## CsZnAs(010) (C2/m), 6.3 Å film
HSE06 results
calculated band gap: 1.36 eV

## BaPt3(10-10) (R-3m), 5.2 Å film
PBEsol results
calculated band gap: 0.00 eV

## Li2NiO2, film with its surfaces parallel to the (0001) planes, about 10 Å thick, with Cu for the outermost Li
AM05 results
calculated band gap: 0.00 eV

## LaY3In2 (Pmc21)
HSE12 results
calculated band gap: 0.00 eV

## HfNb2CN2 (I4mm), (110) surface, 11.1 Å film
HSE06 results
calculated band gap: 0.00 eV

## Pb2SnSTe2 (I4/mmm)
r2SCAN results
remark: doubtful: the cells may differ in a second way, such as a distortion that only some of them made, so their differences needn't come from the stated change
calculated band gap: 0.43 eV

## CdIn4Sb4S(11-20) (R3m), 4.5 Å film
SG4 results
calculated band gap: 1.26 eV

## Nb6Mo5Pt (Immm), (001) surface, 13.5 Å film
r2SCAN results
calculated band gap: 0.00 eV

## MgYHgTl(110) (F-43m), 10.2 Å film
HISS+SOC results
calculated band gap: 0.00 eV

## ordered Cd0.2Zn0.8O (I-4)
HSE06 results
calculated band gap: 1.95 eV

## Nb2MoWS6Se2 (P1)
HSE06+D3(BJ) results
remark: doubtful
calculated band gap: 0.32 eV

## Bi4Sb2Se4Te5 (Cm), sheet, 1 layer
r²SCAN+rVV10 results
calculated band gap: 0.86 eV